Simulation summary

According to r2SCAN meta-GGA, a Mg_Zr center in m-zirconia (q = -2) has a displacement of Mg from the lattice site of 0.11 Å.